r2SCAN meta-GGA predicts that KRbLaYTe4 (P2/m) has a formation energy of -1.71 eV/atom.
r2SCAN+SOC gives C$_{5}$Nb$_{2}$Si$_{2}$Ti (#160) a formation energy of -0.07 eV/atom.
OFR2 predicts that Sr2CaS3 (P-3m1) has a formation energy of -2.31 eV/atom.
DFT (PBEsol) gives Cl$_{6}$Cs$_{2}$S (#225) a formation energy of -1.13 eV/atom.
r2SCAN-L predicts that CaPdRuSi$_{2}$ (#119) has a formation energy of -0.73 eV/atom.
DFT-LDA predicts that HgPbS$_{2}$ (#164) (remark: doubtful: it includes the strain energy of another functional's geometry) has a formation energy of -0.32 eV/atom.
MACE-MPA-0 (machine-learned potential) gives CaCuGeH (#129) a formation energy of -0.39 eV/atom.
r2SCAN+D3(BJ) predicts that Al$_{2}$CaMg$_{2}$Se$_{6}$ (#1) (remark: doubtful: it includes the strain energy of another functional's geometry) has a formation energy of -1.32 eV/atom.